Calculations on a (110)-oriented C15 Pt2Sr surface (outermost layer a half-occupied layer of Pt, subsurface SrPt) with DFT-r2SCAN yield a work function φ of 3.7 eV. With PBE0, we obtain for a tantalum atom occupying a hafnium lattice site next to a hafnium vacancy in ordered Hf0.5Zr0.5O2 [Pc] (modeled as an ordered alloy) a (−1/−3) CTL above the VBM of 2.16 eV.